First-principles data

Compound, Symmetry, Case, Functional, Remark, Result
WSSe, P-3m1, under biaxial strain of +1.5% in the (0001) plane, GFN1-xTB (tight binding), -, mean atomic volume 18.4 Å³ per atom
MnZnTi2O6, R3, -, MACE-MPA-0 (machine-learned potential), -, "single-crystal elastic constant C44 39.52 GPa; Hill-averaged Poisson ratio 0.353; v_L (polycrystal) 7.323 km/s; speed of sound (shear waves, polycrystal) 3.493 km/s; elastic Debye temperature θ_D 524.9 K"
ordered W0.5Mo0.5S2, -, freestanding sheet, SCAN, -, "calculated direct gap E_g,dir 1.778 eV"
NiO, -, freestanding sheet, RPBE, -, electronic density of states near the Fermi level (within about 0.4 eV) 0.906 states/eV per atom; spin polarisation of the electronic states near the Fermi level -59.21 %; highest Γ-point phonon frequency of the simulation cell 549.1 cm^-1; largest local spin magnetic moment μ_spin 1.020 μ_B
In5AlP2As4, Cm, -, PET-OMAD-S+D3(BJ) (machine-learned potential), -, ΔE_f -0.17 eV per atom
ordered WS1.25Se0.75, P3m1, under biaxial strain of -1% in the (0001) plane, GFN1-xTB (tight binding), -, "direction-averaged hole mass m_h (harmonic mean) 0.820 m₀; energy difference ΔE with respect to the unstrained lattice 2.547 meV/atom; average in-plane normal stress (+ tensile, − compressive) -2.335 GPa"
Na6SiWO8, P2, under biaxial strain of +0.5% in the (100) plane, GGA-PBEsol, doubtful, direction-averaged hole mass m_h (harmonic mean) 2.886 m₀
GeSn5O6, Cm, -, GGA-PBE, -, calculated density 5.767 g/cm^3; nearest-neighbor distance averaged over all atoms 2.190 Å; lattice parameter along the a axis 11.36 Å; lattice parameter b 5.412 Å; c-axis lattice parameter 7.364 Å; β (conventional cell) 104.2 °